Computed values

HfTaWMo (Pm)
functional: PET-OMat-S (machine-learned potential)
lowest optical phonon frequency at Γ (imaginary shown as negative): 106.9 cm^-1

ordered ZnS0.8Te0.2 (P3m1, No. 156)
functional: hybrid DFT (HSE06)
theoretical smallest direct gap: 1.134 eV

LiInZrSe3 (P21/m, No. 11)
functional: DFT (r2SCAN)
average electron effective mass: 0.94 mₑ

AlIn3N2PAs (P1), -3% uniaxial strain along [001], other dimensions held
functional: PET-MAD-S 1.6 (machine-learned potential)
strain energy: 9.531 meV atom⁻¹
σ_uniaxial (tensile > 0): -5.443 GPa

SnRuGe (F-43m, No. 216)
functional: HISS
theoretical band gap: 0.00 eV

PdAgO2 (Pmmm, No. 47), -1% biaxial strain in the (001) plane
functional: LAK
V/N: 14.3 A^3/atom

GdSc5TeO12 (P1, No. 1)
functional: HISS
V/N: 11.7 A^3/atom

CaLaPt4 (F-43m, No. 216)
functional: hybrid DFT (HSE06)
theoretical band gap: 0.00 eV